With RPBE on rescaled r²SCAN geometries, we obtain for an isolated [100] nanowire with a diameter of 1.69 nm, made of cubic Mo (space group Im-3m) (temperature 300 K, axial current flow, 45 atoms in the 1D unit cell) (remark: not checked against measurements) a ballistic conductance (Fermi level shifted by -0.2 eV) of 26.5 G₀, a ballistic conductance (Fermi level shifted by -0.1 eV) of 31.1 G₀, a ballistic conductance (Fermi level shifted by +0.1 eV) of 31.0 G₀ and a ballistic conductance (Fermi level shifted by +0.2 eV) of 31.1 G₀.
With RPBE on rescaled r²SCAN geometries, we obtain for an isolated [2-1-10] nanowire with a diameter of 0.62 nm, made of hexagonal Ru (space group P63/mmc) (temperature 300 K, axial current flow, 6 atoms in the 1D unit cell) (remark: not checked against measurements; functionals differ widely on its moments) a ballistic conductance of 4.99 G₀, a ballistic conductance per cross-sectional area of 1.26 ×10¹⁵ S/m², a ratio to the bulk's ballistic conductance per area of 0.880, a ratio to the bulk's conductivity (at the same constant relaxation time) of 0.386 and a share of the ballistic conductance in the majority spin channel of 39 %.
Calculations on an isolated [10-10] nanowire with a diameter of 0.57 nm, made of hexagonal TaN (space group P-6m2) (12-atom Ta6N6 repeat unit, axial transport at 300 K) with PBEsol on rescaled r²SCAN geometries (remark: not checked against measurements; run without spin, though it may be magnetic) yield a ballistic conductance (Fermi level shifted by -0.2 eV) of 1.87 G₀, a ballistic conductance (Fermi level shifted by -0.1 eV) of 0.543 G₀, a ballistic conductance (Fermi level shifted by +0.1 eV) of 0.507 G₀ and a ballistic conductance (Fermi level shifted by +0.2 eV) of 1.96 G₀.
With RPBE on rescaled r²SCAN geometries, we obtain for a free-standing 0.63 nm diameter [10-10] nanowire of MoP (space group P-6m2) (12 atoms per repeat, as Mo6P6, 300 K, current along the wire) (remark: not checked against measurements; partly reconstructed from the ideal cut) a ballistic conductance (Fermi level shifted by -0.2 eV) of 1.99 G₀, a ballistic conductance (Fermi level shifted by -0.1 eV) of 2.00 G₀, a ballistic conductance (Fermi level shifted by +0.1 eV) of 1.52 G₀ and a ballistic conductance (Fermi level shifted by +0.2 eV) of 0.807 G₀.